First-principles data

MoO2Cl2 adsorbed on a full inhibitor layer of CF3COOH (bound by CF3COOH + OH* → C2O2F3* + H2O; 3.4 per nm²) on amorphous SiO2 surface with an OH density of 4.1 nm⁻² (1.45 nm² supercell) was studied in r2SCAN+rVV10 (remark: not checked against measurements; one patch of a glass that a learned potential made; the slab has a lower form), where its adsorption energy of the intact molecule, negative when bound equals -0.53 eV.